First-principles data

| Compound | Symmetry | Theory | Energy of mixing from Pb4SSe3 and Pb4STe3 in the R-3m structure [meV/atom] |
|---|---|---|---|
| Pb4STe2Se | C2/m | r²SCAN | 3.970 |